formula; case; method; remark; common logarithm of the rate constant of the back reaction in s⁻¹ per site, at 300 °C and unit coverages
the reaction Cu(iPr-amd)* + H* → Cu* + HiPr-amd* on Al-terminated θ-CuAl2(001); HiPr-amd: N,N'-diisopropylacetamidine, iPr-amd: N,N'-diisopropylacetamidinate; harmonic transition-state theory on rev-vdW-DF2; "this method missed its lab check on barriers; the surface itself rearranges; the saddle is only one stage's, and another may be higher; DFT didn't follow the whole path"; 4.5
NiF2* → NiF* + F* step on the Ni-terminated δ-Ni2Si(100) slab (axes b < a < c); -; harmonic transition-state theory on optB88-vdW//rev-vdW-DF2; "the same calculation in rev-vdW-DF2 missed its lab check on barriers; no saddle, as the path falls straight to the products"; 6.7